DFT results

According to HSE06 ΔSCF on r²SCAN geometries, a Zn atom (with a share of the trapped electrons; neighbours O at 1.97, 2.04 and 2.16 Å; nearest metal Ga at 2.49 Å; 1.88 Å from the defect) at an O vacancy (charge 0; the missing O was bonded to 1 In, 1 Ga and 2 Zn; nearest metals Ga at 1.6 Å, Zn at 1.9 Å, Zn at 2.5 Å, In at 2.5 Å and Ga at 3.5 Å) in a-InGaZnO4 (cooling rate 3 K/ps) (remark: not checked against measurements; a learned potential made the glass) has a Zn 2p core-level shift (CLS) from the mean Zn binding energy in the pristine film of -0.49 eV.